According to rev-vdW-DF2, the reaction Hf(cyclo[C(CH2)CHCHCHCH])(MeCp)* → Hf(MeCp)* + cyclo[C(CH2)CHCHCHCH]* on Hf/N-terminated HfN(100) (remark: this method puts whole depositions too far uphill; an adsorbate's ring lies on the surface, and has nearly left its metal) has a reaction energy for separately adsorbed reactants and products of 0.79 eV. At the DD-PBE0 on HSE06 geometries level, the $\mathrm{Zn_{i}}$ defect in Ge (germanium) (a = a$_{exp}$, q = +1, S = 1/2, nearly Td) (remark: probably depends on the cell's size) shows a spin population summed over all Ge atoms of 0.79 electrons and a spin population summed over all Zn atoms of 0.21 electrons. According to r²SCAN, a (10$\bar{1}$0)-oriented surface of InP (indium phosphide) (space group P6$_3$mc) (wurtzite, 18.0 Å thick slab, relaxed (1×1) surface cell, cleaved across the 2.41 Å interlayer spacing, mixed In/P termination on both faces, In atom 0.76 Å below the topmost atom) has a z − z$_{bulk}$ (z along the outward surface normal) of -0.52 angstrom, an in-plane displacement from the bulk position of 0.39 angstrom, a QTAIM atomic charge of 0.86 e and a minimum In-P distance of 2.446 angstrom. According to r²SCAN, an O vacancy near the interface of orthorhombic Hf0.5Zr0.5O2(100) on amorphous Al2O3 (1.3 Å into the amorphous Al2O3 from interface 1, at a site bonded to 3 Al) (remark: one site in one model; a metastable level in HSE06; includes a wider rearrangement of the stack; not converged with the cell's size; a lower structure may be missing; the same calculation in HSE06 missed its lab check) has an ε(+2/+1) above the valence band of orthorhombic-phase Hf$_{0.5}$Zr$_{0.5}$O$_2$ of 3.35 eV. According to rev-vdW-DF2, PtF$_3$_ads on platinum (111) (remark: this method missed its lab check on binding energies) has an adsorption free energy in the harmonic approximation at 200 °C and 10 Pa of -2.05 eV, an adsorption free energy in the harmonic approximation at 300 °C and 10 Pa of -1.76 eV and an adsorption free energy in the harmonic approximation at 400 °C and 10 Pa of -1.48 eV. At the rev-vdW-DF2//r2SCAN+rVV10 level, the reaction GeCl4(g) → GeCl3* + Cl* (dissociative adsorption; GeCl3 goes to the Sn atom and Cl to the Ge atom) at neighbouring atoms of two dimers in one row (bare Ge and bare Sn) on otherwise hydrogen-terminated Ge(001) 2x1 surface (2.56 nm² supercell) (remark: not checked against measurements) shows an E$_{ads}$ before reaction (negative = bound) of -0.43 eV and a reaction energy relative to the separated reactants of -2.07 eV. At the RPBE//rev-vdW-DF2 level, the reaction Zr(CH3)* → Zr* + CH3* on Al-terminated D023-ZrAl3(110) (remark: the saddle has no imaginary mode on a rigid slab) shows a barrier height from the adsorbed reactant to the transition state of 1.06 eV. According to r²SCAN, Mg/Hf co-substituted wurtzite AlN with cation-site fractions of 8.33% Mg and 8.33% Hf ((0001) thin film, in-plane biaxial strain 0%, one Al$_{40}$Mg$_4$Hf$_4$N$_{48}$ quasirandom supercell, homogeneous ferroelectric switching along the path through the planar h-BN-like configuration) (remark: the same calculation in r2SCAN+rVV10 missed its lab check; real films switch at far lower fields) has a forward-switching intrinsic E$_c$, from the steepest gradient of the energy–polarization path of 29.9 MV/cm and an intrinsic coercive field from the maximum slope of the switching path, backward of 29.0 MV/cm. At the HSE06 level, the $\mathrm{Rh_{Al}}$ defect in Al$_3$InAs$_4$ (space group P$\bar{4}$3m) (ordered alloy) shows a distance between Rh and its nearest neighbor As in the +1 charge state of 2.40 angstrom, a Δr(Rh) from the lattice site, q = +1 of 0.03 angstrom, a distance between Rh and its nearest neighbor As in the 0 charge state of 2.40 angstrom, a Δr(Rh) from the lattice site, q = 0 of 0.14 angstrom, a distance between Rh and its nearest neighbor As in the -1 charge state of 2.46 angstrom and a Δr(Rh) from the lattice site, q = -1 of 0.01 angstrom. At the RPBE on r2SCAN geometries level, the $\mathrm{Rh_{i}}$ defect in HfB$_2$ (hafnium diboride) (space group P6/mmm) (remark: not checked against measurements; may not be converged with the cell's size; it pushes an atom of B off its site) shows a heat of solution of Rh from bulk rhodium of 7.78 eV. At the HSE06 level, gallium vacancy in the vicinity of the interface between a pseudomorphic Al$_{0.25}$Ga$_{0.75}$N layer and GaN(0001) (Al$_{0.25}$Ga$_{0.75}$N side of interface 2, which is the N-polar (000$\bar{1}$) face of GaN, 3.5 Å in, 4 N nearest neighbours) (remark: one site in one model; a metastable level; the defect moves or rebonds away from this site; includes a wider rearrangement of the stack; this method missed its lab check; includes rebonding) shows a defect level above the GaN VBM for a change of charge from +3 to +2 with atoms frozen in the initial-state geometry of 2.03 eV, a relaxation energy after the vertical transition from charge +3 to +2 of 1.08 eV, a defect level above the GaN VBM for a change of charge from +2 to +3 with atoms frozen in the initial-state geometry of -0.16 eV, a relaxation energy after the vertical transition from charge +2 to +3 of 1.11 eV and a mass-weighted atomic displacement on charge capture or emission, ΔQ (+3/+2) of 4.3 amu^½ Å. At the HSE06 level, the $\mathrm{V_{Zr}}$ defect in ZrSiO$_4$ (zirconium silicate) (space group I4$_1$/amd) (overall spin moment 1 μB when the defect charge is -3, 0 μB when it is -4) (remark: one charge is never the lowest (negative U)) shows a (3-/4-) thermodynamic transition level above the valence band edge of 1.83 eV and a (3-/4-) thermodynamic transition level below the conduction band edge of 4.62 eV.